At the r2SCAN meta-GGA level, Y4Au3Al in Pmm2 shows a closest Au–Al contact distance of 2.83 Å and a closest Y–Au contact distance of 2.97 Å.
According to r2SCAN shifted to the HSE06 gap, K4Zn3SnF12 in Im-3m, no. 229 has a n(0) of 1.58, a high-frequency relative permittivity of 2.49, a real refractive index (589 nm) of 1.61, an Abbe's number of 29, an E_onset (direct absorption, α = 1/μm) of 4.96 eV and a theoretical absorption edge offset above Eg of 0.43 eV.